Calculated properties

At the PBEsol ΔSCF on r2SCAN+rVV10 geometries level, a surface O atom (bonded to H and 3 Zn; donating an H bond to Br; 1.8 Å below the adsorbate-free surface's top heavy atom) beside reacted HBr (split into Br (on Zn) and H (on O)) on wurtzite ZnO(10-10) fluorinated to 11.9 F/nm² (adsorbed at an areal density of 0.75/nm²) (remark: its lab check passed, but had no case like this; the surface is metastable, as it has a lower form; other products may be lower) shows a binding energy E_b of the oxygen 1s level with respect to the vacuum level of the surface without adsorbates (calibrated to one measured line) of 538.70 eV and a XPS chemical shift of O 1s from the substrate component of 1.51 eV.
At the r2SCAN+rVV10 level, the ligand transfer F* + AlH(CH3)2 → H* + AlF(CH3)2, which hands H to a top Hf atom (originally bonded to 6 F) on amorphous form of HfF4 (1.39 nm² supercell) (remark: this method missed its lab check on barriers; a lower path may exist; one site of one small amorphous model; the barrier may be largely the molecule's release from another site) shows an activation barrier relative to the adsorbed state of 1.08 eV, an energy of the transition state relative to the isolated reactants of -0.78 eV, a reverse activation energy from the adsorbed products of 0.71 eV and an overall activation energy with desorption included, taken as the largest climb from any state to a later one of 2.29 eV.
At the r2SCAN level, an O atom (of a hydroxyl; neighbours Ga at 1.83 Å (which has 4 O), Ga at 1.94 Å (4 O); H at 1.006 Å; 1.01 Å from the defect) at interstitial H (charge +1; as a hydroxyl; nearest metals Ga at 2.3 Å, Ga at 2.4 Å, Ga at 2.4 Å, Ga at 2.5 Å and Ga at 2.9 Å) in amorphous Ga2O3 (remark: not checked against measurements; a learned potential made the glass; without the cell's charged background, about 0.2 eV higher per unit of positive charge; with the core hole its sign may differ) shows an initial-state ΔBE(O 1s) vs. the O mean in the defect-free film of 0.53 eV and an initial-state O 1s core-level binding energy shift relative to the same atom in the defect-free structure of 1.22 eV.
According to r2SCAN on r2SCAN+rVV10 geometries, the reaction S-S + H2O → S-OH + H-S of one molecule with one S-S bond in vitreous GeS2 (d(S–S) = 2.02 Å for a single typical bond, attacked S: 1 S, 1 Ge, leaving S: 1 S, 1 Ge, 105° to the bond) (remark: not checked against measurements; a learned potential made the glass) has a relative energy ΔE of the reactant complex (free gas + empty glass = 0) of -0.18 eV.
According to ωB97M(2) with measured sublimation enthalpies, the reaction Rh(hfac)(CO)2(g) + 5/2 H2(g) + 5 O2(g) → Rh(s) + 7 CO2(g) + 6 HF(g) (hfac: hexafluoroacetylacetonate) (remark: the same calculation in ωB97M-V missed its lab check) has a ΔH_rxn(298 K) of -25.51 eV.
At the r2SCAN level, β-Ga2O3 (C2/m) with P on 1.67% of the Ga sites (6.3×10²⁰ cm⁻³) (periodic array of neutral dopants, site beside 4 O, at the undoped r2SCAN lattice, site symmetry m) (remark: not checked against measurements) shows a strain along the a axis on full cell relaxation of 0.483 %, a strain along the b axis on full cell relaxation of 0.060 %, a strain normal to the plane of a and b with the cell unconstrained of 0.108 %, a dopant lattice expansion coefficient β = (Δa/a)/N of 3.42 Å^3 and a computed band gap change due to dopant-induced lattice strain alone of -0.052 eV.
At the r2SCAN+rVV10 level, 4H-SiC(000-1), with one H on each top C atom, after adsorbing 4.1 HF per nm² (0.98 nm² cell) (remark: a rebuilt layer, which a real surface needn't reach; on the hexagonally stacked one of this polytype's two terraces) shows a number of cleaved back bonds in the supercell of 4.
At the r2SCAN+rVV10 level, monoclinic (P21/c) ZrO2 with Ga on 3.12% of the cation sites and V on 3.12% of the cation sites (stress-free, one quasi-random Zr30GaVO64 cell) shows a mean atomic charge of Ga from Bader analysis of 2.03 e, a mean atomic charge of Zr from Bader analysis of 2.68 e, a mean atomic charge of V from Bader analysis of 2.36 e and a mean atomic charge of O from Bader analysis of -1.33 e.